Simulation summary

α-cristobalite SiO2(101) slab bearing 4.9 single silanols (≡Si-OH) per square nanometer of surface, band of the C-C stretch of CH bonded to two C and Hf (the higher in wavenumber of 2 such; 4 modes per cell) at the reacting site after the step O-H* + HfCp2Me2 → O-Hf(C5H5)2Me* + CH4, 1.6 nm² surface cell / r2SCAN+rVV10 (remark: not checked against measurements; the product may have lower forms) / infrared intensity (per cell, field normal to the surface): 1.0 km/mol
aminated (001)-oriented monoclinic HfO2 with surface densities of 3.8 nm⁻² for bridging NH2 and 3.8 nm⁻² for bridging OH, C atom (bonded to H, O and 2 C) of intact adsorbed iPrOH, θ = 0.95 nm⁻² / PBEsol ΔSCF on r2SCAN+rVV10 geometries (remark: its lab check passed, but had no case like this; the surface is metastable, as it has a lower form) / core-level C 1s binding energy (from the vacuum level of the adsorbate-free surface, calibrated to one measured line): 291.71 eV
diamond cubic Si, nearest-neighbor Ga_Si–S_Si pair, M_tot = 0 μ_B at q = +1, M_tot = 1 μ_B at q = 0 / DFT-r2SCAN (remark: such barriers missed their lab check, and real ones can be far lower) / Marcus capture barrier (electron capture at charge +1): 0.09 eV / classical capture barrier from the configuration-coordinate curves (hole capture at charge 0): 2.15 eV